Calculated properties

At the level of a mean-field microkinetic model on optB88-vdW//rev-vdW-DF2 (worse than guessing on published processes), Rh thermal ALD process CpRh(CO)2/O3 on Rh(211) (doses: 10 Pa for 2 s then 100 Pa for 10 s, with 5 s purges) (remark: this model missed its lab check; every site acts as a step edge in the model; the precursor already loosens a ligand as it lands; the model has no sink for the precursor's carbon, so any that stays limits growth; crowding rests on a rough rule; saturation is unsure, as dense layers rebuild the surface; no growth of Rh, with solid RhO2 favoured; that may be false, as this functional puts deposition too far uphill) shows a net Rh growth per cycle at 100 °C of 0.00 atoms/nm².